First-principles data

| Compound | Space group | Functional | Remark | Result |
|---|---|---|---|---|
| rhombohedral YIn3Te4 | R-3m | r2SCAN+rVV10 | - | incompressibility 37 GPa |
| tetragonal Sc2PtAg | P4/mmm | r2SCAN | - | worst-axis resistivity scaling figure of merit ρ0 × λ 10.1 ×10⁻¹⁶ Ω m² |
| cubic Mg2CuAg | Fm-3m | r2SCAN | - | dNN(Mg–Ag) 2.79 Å; dNN(Mg–Cu) 2.79 Å |
| NaCuIn2Se4 | I-4 | r2SCAN+rVV10 | - | average partial charge on sodium by Bader partitioning 0.83 e; average partial charge on copper by Bader partitioning 0.44 e; average partial charge on indium by Bader partitioning 1.12 e; average partial charge on selenium by Bader partitioning -0.88 e |
| tetragonal V5Ir4Pd | P4/mmm | r2SCAN | - | plasma frequency 5.07 eV; Fermi velocity vF (rms) 3.80 ×10⁵ m/s; ρλ 7.96 ×10⁻¹⁶ Ω m²; min. plasma freq. 3.78 eV; highest plasma frequency ωp in any direction 5.61 eV; ρλ along the most favorable axis 6.45 ×10⁻¹⁶ Ω m² |
| Sc2HfZn6 | P6/mmm | r2SCAN | metallic, and in good metals electrons carry most of the heat | Pugh ratio (K/G) 1.46; P-wave velocity VP 5.08 km s⁻¹; transverse sound velocity 3.04 km s⁻¹; mean sound speed 3.36 km s⁻¹; Debye characteristic temperature 390 K; minimum lattice thermal conductivity κ_min 0.94 W m⁻¹ K⁻¹ |
| monoclinic Tl3TmSc2Te6 | C2/m | r2SCAN+rVV10 | - | a-axis electron effective mass 0.53 m₀; electron effective mass me* along the b direction 0.58 m₀; electron effective mass perpendicular to the ab plane 19 m₀ |
| VCoNiZn | P4mm | r2SCAN | - | average partial charge on vanadium by Bader partitioning 1.03 e; average partial charge on cobalt by Bader partitioning -0.53 e; average partial charge on nickel by Bader partitioning -0.60 e; average partial charge on zinc by Bader partitioning 0.10 e |
| monoclinic Ba2Sn4Bi5 | C2/m | r2SCAN+rVV10 | - | 5p-projected electron count per Ba site in the occupied bands 6.0; DOS-weighted average of E − EF over occupied Ba 5p states -14.22 eV; 5s-projected electron count per Sn site in the occupied bands 1.7; DOS-weighted average of E − EF over occupied Sn 5s states -6.90 eV; 5p-projected electron count per Sn site in the occupied bands 2.7; DOS-weighted average of E − EF over occupied Sn 5p states -2.61 eV |
| monoclinic Sr3Cu2As4 | C2/m | r2SCAN | - | total solar absorptance of an opaque surface 57 %; daylight transmission at 10 nm thickness 32 %; spectral extent of optical hyperbolicity 0.00 eV; average imaginary part of the interband relative permittivity (800–2500 nm) 16 |
| orthorhombic ordered LaMg0.25Zn0.75 | Pmmm | r2SCAN | - | La 5d PDOS at EF (states/eV/La atom) 1.56; La 4f PDOS at EF (states/eV/La atom) 0.14; Zn 3d PDOS at EF (states/eV/Zn atom) 0.020 |
| tetragonal ordered Mg3In0.75Al0.25 | P4/mmm | r2SCAN | - | plasma frequency 7.40 eV; Fermi velocity vF (rms) 11.0 ×10⁵ m/s; ρλ 10.2 ×10⁻¹⁶ Ω m²; min. plasma freq. 7.15 eV; highest plasma frequency ωp in any direction 7.53 eV; ρλ along the most favorable axis 9.86 ×10⁻¹⁶ Ω m² |
| tetragonal Na2SbF6 | P42/mnm | r2SCAN shifted to the HSE06 gap | - | ordinary index no at 589 nm (E ⊥ c) 1.21; refractive index nc at 589 nm 1.31 |
| tetragonal LiSrWF8 | I-4 | r2SCAN+U | - | C11 79.6 GPa; C12 32.1 GPa; C13 38.4 GPa; C33 100 GPa; C44 15.4 GPa; C66 8.2 GPa |
| tetragonal YRh2GaSi | P4/nmm | r2SCAN | - | enthalpy of formation -1.05 eV/atom |
| monoclinic CrO(PO4) | Cc | r2SCAN+U | - | enthalpy of formation -2.08 eV/atom |